Computed values

compound  space group  case  method  remark  result
the aqueous half-reaction [Fe(C10H12N2O8)(H2O)]⁻ + e⁻ ⇌ [Fe(C10H12N2O8)]²⁻ + H2O  -  ligand, in any protonation state: ethylenediaminetetraacetate  ωB97M-V/SMD//B3LYP-D4 with 12 explicit outer waters  the method's mean absolute error on like measurements is 0.19 V  standard potential E° vs. SHE 0.19 V
AlN (P63mc) with Se on 2.78% of the N sites (1.3×10²¹ cm⁻³)  -  periodic array of neutral dopants, at the undoped r2SCAN lattice, site symmetry m, no spin-orbit coupling  TASK on r2SCAN geometries  not checked against measurements  rms electron–defect scattering matrix element of the dopant multiplied by supercell volume Ω, for q = 0.63 Å⁻¹ at 0.80 eV from the conduction band edge 49 eV Å³
amorphous indium gallium zinc oxide with an atomic ratio of In:Ga:Zn = 10:1:1  -  O atom (bonded to 4 In; 3.87 Å from the defect) at an O vacancy holding two H (charge 0; as two H on metals; the missing O was bonded to 3 In and 1 Ga; nearest metals Ga at 1.8 Å, In at 2.3 Å, In at 2.4 Å, In at 2.5 Å and In at 3.6 Å)  LAK on r2SCAN geometries  such values missed their lab check; a learned potential made the glass; includes a lasting rearrangement of the glass  ¹⁷O QCC (C_Q) -2.48 MHz
diamond-cubic Ge  -  Si–Si defect pair (Si_Ge–Si_Ge), at the measured lattice, charge 0, atom: Si with 1 Si at 2.37 Å and 3 Ge at 2.41 Å, part of the defect  r2SCAN ΔSCF  such values missed their lab check; one k-point can split like atoms by about 0.3 eV; the frozen core may make Si's shifts 10 to 20% too large  ΔEB(Si 2p) relative to Si_Ge (q = 0) -0.01 eV; initial-state component of the Si 2p XPS chemical shift, referenced to silicon substituting for germanium in the 0 charge state -0.04 eV; final-state contribution to the Si 2p core-level shift relative to Si on the Ge site in charge state 0 0.03 eV
amorphous indium gallium zinc oxide with an atomic ratio of In:Ga:Zn = 1:2:1  -  O atom (neighbours Zn at 1.97 Å (which has 5 O), In at 2.06 Å (5 O), In at 2.12 Å (6 O)), undefected host, quenched structure no. 7, broadening width 1 eV, energies corrected to reproduce the experimental peak in ZnO  r2SCAN with a full core hole  such values missed their lab check; a learned potential made the glass  onset energy of the oxygen K-edge NEXAFS spectrum at the 0.25 Mb level 531.10 eV; centroid energy of the O K-edge absorption spectrum between 528 and 548 eV 538.30 eV; oxygen K-edge absorption peak energy (1st of 4 peaks) 532.9 eV; energy of the 2nd of 4 maxima in the oxygen K-edge X-ray absorption spectrum 536.1 eV; O K-edge XANES peak position (peak 3 of 4) 539.0 eV; position of the 4th of 4 absorption peaks at the O K edge 545.4 eV
monoclinic HfO2  P21/c, monoclinic  H–vacancy defect pair (H_i–V_O), 4-coordinate O site, mean O–Hf bond length 2.20 Å, spin-only moments 0 μB (charge -1) and 1 μB (charge -2)  HISS  such values missed their lab check  optical ionization energy (vertical) for electron detrapping from charge -2 1.25 eV
Er-substituted polar orthorhombic ZrO2 with Er on 6.25% of cation sites and 1.56% of the O sites vacant to compensate it  -  (001) layer under equibiaxial strain of -2%, one Zr30Er2O63 special quasi-random cell, domain-wall-free polarization reversal through the tetragonal phase  HSE06 on r2SCAN+rVV10 geometries  not checked against measurements  energy barrier for polarization reversal 30.1 meV per formula unit
SiO2(101) (α-cristobalite, single SiOH: 4.9 nm⁻²)  -  adsorbed product of the step O-Ta(NMe2)4* + H → O-Ta(NMe2)3* + HNMe2 (earlier: Ta(NMe2)5 binds at O-H and loses NMe2 as HNMe2), surface coverage 0.61 nm⁻²  r2SCAN on r2SCAN+rVV10 geometries  the product may have lower forms  adsorbate-induced VL shift vs. the surface before adsorption -0.77 eV
cubic GaP  -  P monovacancy (V_P), net magnetization 0 μB (q = -1), 1 μB (q = -2)  HISS + one-dimensional multiphonon theory with HSE06 coupling  one charge is never the lowest (negative U); such values missed their lab check badly, and real capture can be far faster  direct multiphonon electron capture cross-section at 300 K, charge state -1 1.5e-17 cm²
bare GaN(10-10)  -  ordered monolayer of the thiol C6H5F9S (R-SH → RS* + H*, R = 1H,1H,2H,2H-perfluorohexyl, H* on a surface anion), 2.03 molecules per nm², 1 per cell  rev-vdW-DF2  this kind of calculation missed its lab check; such changes were mostly too negative  surface-dipole contribution to the work function change on coating (vacuum-level step, no band bending) 0.62 eV
zircon-type ZrSiO4  -  H–Al defect pair (H_i–Al_Si), charge -1, spin 1/2, about C1 symmetry, nucleus: O with 1 H at 0.98 Å, 1 Al at 1.78 Å and 2 Zr at 2.25 to 2.35 Å, 2.25 Å from the atom with the most spin  DD-PBE0 on HSE06 geometries  this charge is never the stable one  isotropic ¹⁷O hyperfine constant A_iso 4.19 MHz; anisotropic ¹⁷O hyperfine coupling constant b (A∥ = a + 2b) -1.28 MHz; nuclear quadrupole coupling constant of ¹⁷O -6.29 MHz; Voronoi spin population of the atom 0.029 electrons
CH3C(CH)O on the Co/Si-terminated (110) surface of CoSi2  -  -  rev-vdW-DF2  -  net charge of the adsorbed species by Bader analysis -1.49 e; ΔΦ upon adsorption (1 adsorbate per 1.21 nm²) -0.45 eV; maximum harmonic vibrational wavenumber of the adsorbate 3051 1/cm
m-ZrO2  -  vacancy–Nb defect pair (V_O–Nb_Zr), 0 charge state, spin-1/2, at the O site with 4 Zr neighbors at an average distance of 2.21 Å, near-C1 symmetry  r2SCAN on HSE06 geometries  -  total spin population on the Nb atoms 0.74 electrons; total spin population on the O atoms 0.19 electrons; total spin population on the Zr atoms 0.07 electrons
Al-terminated Ni2Al3(10-11) with adsorbed Al(CH2CHCH2)(N(CH3)2)2  -  -  optB88-vdW//rev-vdW-DF2  the same calculation in rev-vdW-DF2 missed its lab check  adsorption energy E_ads (negative = bound) -3.47 eV; formation energy relative to Al(s), CH4(g), NH3(g) and H2(g) 2.87 eV
gaseous Te(NEtMe)2  -  name: bis(ethylmethylamido)tellurium  G0W0@ωB97X-D3(BJ)//ωB97X-D3(BJ)  -  negative of the energy of occupied level 1 relative to vacuum, counted from the highest, degenerate levels grouped 7.8 eV
antipolar orthorhombic (Pbca) ZrO2 doped with 6.25 cat.% Lu, charge-compensated by oxygen vacancies on 1.56% of the O sites  -  +2% biaxial strain relative to the polar phase's (111) plane, lowest-energy orientation for this phase, one Zr30Lu2O63 SQS cell  GGA-PBEsol  not checked against measurements  relative energy with respect to the ferroelectric Pca2_1 film -1.9 meV per formula unit
F-covered amorphous Al2O3 (7.2 F atoms/nm²)  -  ligand transfer F* + AlH(CH3)2 → H* + AlF(CH3)2, which hands H to a top Al atom (originally bonded to 2 O and 2 F), lateral cell area of 1.11 nm²  r2SCAN+rVV10  not checked against measurements; one patch of a glass that a learned potential made; the surface is metastable, as it has a lower form  ΔE of the deepest bound state found vs. the separated reactants -2.38 eV; ΔE from the most strongly bound state found to the isolated products 2.24 eV
W  Im-3m, cubic  ordered alloy with platinum at a site fraction x = 1/16 on the tungsten sublattice, W15Pt (Pm-3m), neutral cell, [100] uniaxial tension with lateral and shear stresses relaxed  r2SCAN meta-GGA  -  σ_true at 1% tensile strain 3.51 GPa; σ_true at 2.5% tensile strain 8.24 GPa; σ_true at 5% tensile strain 14.7 GPa; σ_true at 7.5% tensile strain 19.4 GPa; σ_true at 10% tensile strain 22.0 GPa; σ_true at 12.5% tensile strain 23.1 GPa
complex of one sulfur vacancy and 2 hydrogen atoms near the interface of amorphous SiO2 on single-layer MoS2  -  1.5 Å from interface 1, on the MoS2 monolayer side  HSE06+D3(BJ)  one site in one model; this method missed its lab check  isotropic part of the 95Mo hyperfine tensor at the atom with the largest spin, charge state -1 50.9 MHz
elementary step SiH2Cl2* → SiH2Cl* + Cl* on the Si termination of Mo3Si(110) at 17.7 nm⁻² Mo precoverage  -  simulation cell of 1.35 nm² in the surface plane  optB88-vdW//rev-vdW-DF2  the same calculation in rev-vdW-DF2 missed its lab check on clean surfaces' barriers; a reactant or product has no intact minimum; further bonds break past the saddle  energy of the activated complex relative to the reactant in the gas phase -1.20 eV
beta-Ga2O3  C2/m, monoclinic  C interstitial (C_i), charge +1, spin 1/2, about C1 symmetry, nucleus: Ga with 3 O at 1.82 to 1.86 Å and 1 C at 1.89 Å, 1.89 Å from the atom with the most spin  DD-PBE0 on HSE06 geometries  this charge is never the stable one  Voronoi spin population of the atom 0.019 electrons
Mo(110) surface with a 1/2 ML (2×1) oxygen overlayer in threefold sites  -  surface Mo atom (bonded to 2 O and 10 Mo, and to N of the adsorbate; 1.0 Å below the adsorbate-free surface's top heavy atom) beside intact adsorbed Hf(NEtMe)4, surface coverage 0.55 nm⁻²  PBEsol ΔSCF on r2SCAN+rVV10 geometries  its lab check passed, but had no case like this; at best metastable, as a reacted form is lower  Mo 3d5/2 core-level binding energy relative to EF (calibrated against one experimental peak) 228.28 eV; Mo 3d5/2 relative binding energy (substrate line set to zero) 0.39 eV
CH3-treated Ga dangling bond (N3 back-bonded) near the Si3N4/GaN interface on the polar faces  -  depth 0.6 Å in the GaN, Ga-polar (0001) face against Si3N4, interface 1  HSE06 hybrid DFT  one site in one model; the site was built around H, so may be tight; a lower structure may be missing; its depth differs with its charge; not checked against measurements  E_bind (>0 = bound) relative to free CH3•, charge 0 before and after 1.51 eV; ΔEb (positive if bound) vs. free •CH3, EF = (E_VBM + E_CBM)/2 of GaN 0.46 eV
amorphous GaZnO_x (Ga/Zn = 2/1)  -  O atom (neighbours Ga at 1.86 Å (which has 4 O), Ga at 1.89 Å (4 O), Ga at 1.95 Å (3 O); 3.18 Å from the defect) at an O vacancy (charge 0; the missing O was bonded to 2 Ga and 1 Zn; nearest metals Zn at 1.6 Å, Ga at 1.7 Å, Ga at 2.4 Å, Ga at 3.1 Å and Ga at 3.2 Å)  HSE06 ΔSCF on r2SCAN geometries  not checked against measurements; a learned potential made the glass  EB(O 1s) − ⟨EB(O 1s, defect-free film)⟩ 0.07 eV
the gas-phase dissociative electron attachment e⁻ + Cu(nacnac)(NH3) → Cu(NH3)⁻ (as loosely held pieces) + nacnac  -  nacnac: N,N'-dimethyl-2,4-pentanediiminato  ωB97M-V//ωB97X-D3(BJ)  not checked against measurements  thermochemical threshold at 0 K 2.92 eV
2H-AlN  -  N–Si defect pair (N_i–Si_Al), charge +1, spin 1/2, about Cs symmetry, nucleus: Al with 4 N at 1.86 to 1.88 Å, 2.9 Å from the atom with the most spin  DD-PBE0 on HSE06 geometries  the isotropic part lacks core polarization  isotropic component of the aluminum-27 hyperfine interaction -12.9 MHz; axial part b of the aluminum-27 hyperfine interaction (A∥ = A_iso + 2b) 0.51 MHz
tetragonal (P42/nmc) HfO2:Ca with Ca at a cation-site fraction of 6.25% and compensating V_O at an O-site fraction of 3.12%  -  0% biaxial strain relative to the polar phase's (111) plane, lowest-energy orientation for this phase, one Hf30Ca2O62 SQS cell  DFT-LDA  the same calculation in r2SCAN+rVV10 missed its lab check; the tetragonal cell is distorted, and is tetragonal only on average  relative energy with respect to the ferroelectric Pca2_1 film -16.0 meV per formula unit
amorphous indium gallium zinc oxide with an atomic ratio of In:Ga:Zn = 2:1:3  -  O atom (bonded to 3 Zn; to 1 In and 3 Zn without the defect; 1.48 Å from the defect) at an O vacancy holding two H (charge +2; as one H on metal and a hydroxyl; the missing O was bonded to 3 In and 1 Zn; nearest metals In at 2.0 Å, Zn at 2.3 Å, In at 2.4 Å, In at 2.8 Å and Zn at 2.8 Å)  HSE06 on r2SCAN geometries  such values missed their lab check; a learned potential made the glass; the sign means little, as η is near 1  ¹⁷O QCC (C_Q) 3.12 MHz
CaF2  Fm-3m  interstitial Pt  r2SCAN with HSE06 band edges  a lower state may be missing; the guest may have taken a host atom's site; spin-orbit coupling matters here, and is left out; less sure for a partly filled d or f shell; an unsure finite-size correction; the host's gap may be too narrow  ε(2+/3+) − Ev 2.06 eV; Ec − ε(2+/3+) 7.38 eV
the reaction CuCl* → Cu* + Cl* on Al-terminated θ-CuAl2(001) precovered with 5.5 Cu per nm²  -  1.46 nm² cell  RPBE//rev-vdW-DF2  the layer has a lower arrangement that the search missed; the surface itself rearranges; the layer rearranges into a lower form than its reference; a lower path, on which other bonds change too, may exist  energy of the activated complex relative to the reactant in the gas phase -2.79 eV
isolated Al_ad on Co(0001) (biaxial tension, ε = 1.5%)  -  -  RPBE  the same calculation in r2SCAN+rVV10 missed its lab check on metal adatoms  Ead, free-atom reference (negative for exothermic adsorption) -3.151 eV
Nd-substituted polar orthorhombic ZrO2 with Nd on 6.25% of cation sites and 1.56% of the O sites vacant to compensate it  -  coherently strained (001) film, -2% biaxial, disorder represented by one Zr30Nd2O63 quasirandom cell, single ferroelectric domain, 1-axis long, 3-axis parallel to the fluorite-referenced polarization  r2SCAN meta-GGA  not checked against measurements  elastic stiffness C44 83 GPa; elastic stiffness C55 82 GPa; elastic stiffness C66 121 GPa